Simulation summary

Q: What does HSE06 hybrid DFT give for LuScMn4C4 in F222 (remark: doubtful: the cell and its end members may not have kept one structure)?
A: The energy of mixing from ScMn2C2 and LuMn2C2 in the Fddd structure is 3.585 meV/atom.